crystal, system, method, remark, result
amorphous Ga-Zn oxide (Ga:Zn = 1:2), "O atom (neighbours Zn at 1.87 Å (which has 3 O), Zn at 1.88 Å (4 O), Zn at 1.98 Å (4 O); 2.46 Å from the defect) at interstitial H (charge 0; as a hydroxyl; nearest metals Ga at 2.4 Å, Zn at 2.5 Å, Ga at 2.6 Å, Zn at 2.7 Å and Zn at 2.8 Å)", LAK on r2SCAN geometries, a learned potential made the glass; this form is never the stable one in HSE06, s contribution to the local spin moment in the PAW sphere 0.008 electrons; p spin population ρp inside the atom's PAW sphere 0.062 electrons
a-InGaZnO4 cooled at a rate of 3 × 10¹² K/s, "In atom (neighbours O at 2.05, 2.14, 2.15, 2.15 and 2.31 Å; nearest metal Zn at 2.97 Å; 2.11 Å from the defect) with the most spin in its sphere at an O vacancy holding one H (charge 0; as H on metal; the missing O was bonded to 3 In; nearest metals In at 2.1 Å, In at 2.1 Å, In at 2.2 Å, Zn at 2.9 Å and Ga at 3.5 Å)", r2SCAN meta-GGA, a learned potential made the glass; it may ionize in a larger cell; this form is never the stable one in HSE06, s contribution to the local spin moment in the PAW sphere 0.038 electrons; p spin population ρp inside the atom's PAW sphere 0.034 electrons; on-site d spin population (PAW sphere) 0.011 electrons
a-Ga-Zn-O (cation ratio Ga:Zn = 1:5), "Zn atom (neighbours O at 1.93, 1.93 and 1.99 Å; nearest metal Zn at 2.53 Å; 2.21 Å from the defect) at an O vacancy (charge +1; the missing O was bonded to 5 Zn; nearest metals Zn at 2.2 Å, Zn at 2.2 Å, Zn at 2.3 Å, Zn at 2.4 Å and Zn at 2.7 Å)", HSE06 on r2SCAN geometries, a learned potential made the glass; it may ionize in a larger cell; this form is never the stable one in HSE06, s contribution to the local spin moment in the PAW sphere 0.033 electrons; p spin population ρp inside the atom's PAW sphere 0.038 electrons; on-site d spin population (PAW sphere) 0.017 electrons
a-Ga-Zn-O (cation ratio Ga:Zn = 1:1), "Zn atom (neighbours O at 1.94, 1.95, 2.05, 2.28 and 2.28 Å; nearest metal Zn at 2.76 Å; 4.37 Å from the defect) at an O vacancy (charge +1; the missing O was bonded to 2 Ga and 1 Zn; nearest metals Ga at 1.6 Å, Zn at 2.6 Å, Ga at 2.7 Å, Ga at 3.1 Å and Zn at 3.2 Å)", r2SCAN meta-GGA, a learned potential made the glass; this form is never the stable one in HSE06, s contribution to the local spin moment in the PAW sphere 0.003 electrons; p spin population ρp inside the atom's PAW sphere 0.002 electrons; on-site d spin population (PAW sphere) 0.001 electrons